Formula; Case; Functional; Remark; Peak cross-section of the O K-edge absorption (1st of 2 peaks) [Mb]; Peak cross-section of the O K-edge absorption (2nd of 2 peaks) [Mb]
amorphous gallium zinc oxide with an atomic Ga:Zn ratio of 1:1; O atom (neighbours Ga at 1.92 Å (which has 4 O), Ga at 1.93 Å (4 O), Zn at 2.08 Å (4 O), Ga at 2.18 Å (5 O)), defect-free, quenched sample 3, 1 eV broadening, energy scale calibrated to ZnO's measured peak; r2SCAN with a full core hole; "not checked against measurements; a learned potential made the glass"; 2.01; 1.03